First-principles data

When YSi2NbO8 (space group No. 82) is calculated with DFT (LDA), the volume is 9.7 Å³/atom.
When Gd3Cu8In (space group No. 194) is calculated with PBE+U, the volume is 17.6 Å³/atom.
We ran DFT (LDA) on CdHgSSe (space group No. 160) ([0001] axis strained uniaxially by +0.8%) and found that its volume is 26.2 Å³/atom.
When CuPt-type PtAg is calculated with EAM (force field), the volume is 15.3 Å³/atom.
We ran DFT (LDA) on ScGe2SbTe5 (space group P3m1) (-1% biaxial strain in the (0001) plane) and found that its volume is 27.5 Å³/atom.
We ran PET-OMat-S (machine-learned potential) on Ru5Rh (space group No. 12) ((001) in-plane biaxial strain of +2.4%) and found that its volume is 14.4 Å³/atom.
We ran PET-MAD-S 1.6 (machine-learned potential) on Ca3Ga (space group No. 225) and found that its volume is 30.0 Å³/atom.
We ran PET-OMat-S (machine-learned potential) on MnFePtNi (space group No. 65) (pressurized to 4.5 GPa) and found that its volume is 11.9 Å³/atom.